When oxygen vacancy (V_O) in low-density amorphous InGaZnO4 (ρ = 4.75 g/cm³) (168-atom sample no. 1, Fermi level at the conduction band minimum, against ½O2) is calculated with DD-PBE0 (remark: a learned potential made the glass; not checked against measurements), the formation plus migration energy for long-range diffusion, from the lowest-energy site, charge state +2 is 5.82 eV.